Calculated properties

* NaRa2NpO6 in Fm-3m: hybrid DFT (HSE06) computed lowest direct bandgap 3.12 eV, computed E_g (with SOC) 2.69 eV, computed min. direct gap (incl. SOC) 2.69 eV
* hexagonal BaMg6Sn4 in P-6m2: DFT (r2SCAN) average imaginary part of the interband relative permittivity (800–2500 nm) 24
* Ba3Ge2B6O16 in P-1: DFT (r2SCAN) bulk modulus B 80 GPa
* rhombohedral Cu4Zn3 in R-3: DFT (r2SCAN) atomic volume 12.3 Å³/atom
* CaMg2FeH8 in P-3m1: DFT (r2SCAN) m* of holes parallel to the (001) plane 11 m_0, m_h* along c 6.7 m_0
* tetragonal Sr2IrAgN in P4/mmm: DFT (r2SCAN) V_zz(N) -4.13 ×10²¹ V/m², η of the EFG at N 0.00, unsigned quadrupole coupling constant (QCC) of N 2.04 MHz, highest pure quadrupole resonance frequency of nitrogen 1.53 MHz
* monoclinic MgCdO2 in Cm: DFT (r2SCAN) Bader volume averaged over Mg sites 5.1 Å^3, Bader volume averaged over Cd sites 17.2 Å^3, Bader volume averaged over O sites 16.5 Å^3
* orthorhombic Ba7Sn3N2 in Cmmm: DFT (r2SCAN) N 2p electron count per atom (filled states) 4.8, DOS-weighted average of E − E_F over occupied N 2p states -1.36 eV